{"formula": "w-AlN", "case": "Ag(Al), charge +1, spin 3/2, about C3v symmetry, nucleus: Al with 4 N at 1.87 to 1.90 Å, 3.13 Å from the atom with the most spin, mean of 3 alike", "xc": "PBEsol on HSE06 geometries", "²⁷Al nuclear quadrupole coupling constant (NQCC) [MHz]": 4.67, "net unpaired spin inside the atomic Voronoi polyhedron [electrons]": 0.005}